{"compound": "polar orthorhombic (Pca21) Hf₀.₅Zr₀.₅O₂ with Mg on 6.25% of the cation sites and Ta on 12.5% of the cation sites", "system": "zero stress, single Hf₁₃Zr₁₃Ta₄Mg₂O₆₄ SQS cell, homogeneous polarization switching with polar and spacer layers interchanged", "method": "DFT-PBEsol", "remark": "not checked against measurements", "E_reversed − E_initial (dopants fixed in place) [meV per formula unit]": 0.8, "ferroelectric polarization Ps along c, half of the total reversal 2P_s [μC cm⁻²]": 53.2}
{"compound": "polar orthorhombic (Pca21) HfO2 with Y on 6.25% of the cation sites and H on 3.12% of the anion sites", "system": "stress-free, one quasi-random Hf30Y2O62H2 cell, uniform polarization reversal with the polar and spacer layers swapping roles", "method": "DFT (LDA)", "remark": "not checked against measurements", "E_reversed − E_initial (dopants fixed in place) [meV per formula unit]": 25.3, "ferroelectric polarization Ps along c, half of the total reversal 2P_s [μC cm⁻²]": 53.9}
{"compound": "Hf₀.₅Zr₀.₅O₂:Ba (Pca2₁, 3.12% cation-site substitution, 1.56% of O sites vacant for charge balance)", "system": "(001) film with εxx = εyy = 0% in the film plane, one Zr₁₆Hf₁₅BaO₆₃ SQS supercell, homogeneous reversal, former spacer layers carrying the polarization afterwards and former polar layers acting as spacers", "method": "DFT (r2SCAN)", "remark": "not checked against measurements", "E_reversed − E_initial (dopants fixed in place) [meV per formula unit]": 25.5, "ferroelectric polarization Ps along c, half of the total reversal 2P_s [μC cm⁻²]": 47.0}
{"compound": "polar orthorhombic (Pca21) ZrO₂ with La on 12.5% of the cation sites and W on 6.25% of the cation sites", "system": "zero stress, single Zr₂₆La₄W₂O₆₄ SQS, homogeneous polarization switching via the tetragonal phase", "method": "DFT-PBEsol", "remark": "not checked against measurements; the tetragonal structure is distorted", "E_reversed − E_initial (dopants fixed in place) [meV per formula unit]": -9.0, "ferroelectric polarization Ps along c, half of the total reversal 2P_s [μC cm⁻²]": 40.1}
{"compound": "polar orthorhombic (Pca21) HfO2 with In on 6.25% of the cation sites and compensating vacancies on 1.56% of the O sites", "system": "(001) film at 0% biaxial strain, one quasi-random Hf30In2O63 cell, uniform polarization reversal with the polar and spacer layers swapping roles", "method": "DFT (r2SCAN)", "remark": "not checked against measurements", "E_reversed − E_initial (dopants fixed in place) [meV per formula unit]": 7.6, "ferroelectric polarization Ps along c, half of the total reversal 2P_s [μC cm⁻²]": 48.6}
{"compound": "6.25 cat% Y-doped polar orthorhombic HfO₂ (Pca21) with charge-compensating vacancies on 1.56% of the oxygen sites and dopants sequentially filling neighboring cation layers perpendicular to the c axis", "system": "uniform P → −P switching, polar ↔ spacer layer conversion, unstressed Hf₃₀Y₂O₆₃ cell", "method": "DFT-PBEsol", "remark": "not checked against measurements", "E_reversed − E_initial (dopants fixed in place) [meV per formula unit]": 12.2, "ferroelectric polarization Ps along c, half of the total reversal 2P_s [μC cm⁻²]": 49.9}
{"compound": "polar orthorhombic (Pca21) ZrO₂ with Mg on 6.25% of the cation sites and W on 6.25% of the cation sites", "system": "zero stress, single Zr₂₈Mg₂W₂O₆₄ SQS cell, homogeneous polarization switching with polar and spacer layers interchanged", "method": "DFT-PBEsol", "remark": "not checked against measurements", "E_reversed − E_initial (dopants fixed in place) [meV per formula unit]": 4.2, "ferroelectric polarization Ps along c, half of the total reversal 2P_s [μC cm⁻²]": 53.2}
{"compound": "polar orthorhombic (Pca21) HfO₂ with Sr on 6.25% of the cation sites and Ta on 12.5% of the cation sites", "system": "zero stress, single Hf₂₆Ta₄Sr₂O₆₄ SQS cell, homogeneous polarization switching with polar and spacer layers interchanged", "method": "DFT (LDA)", "remark": "not checked against measurements", "E_reversed − E_initial (dopants fixed in place) [meV per formula unit]": 4.4, "ferroelectric polarization Ps along c, half of the total reversal 2P_s [μC cm⁻²]": 53.5}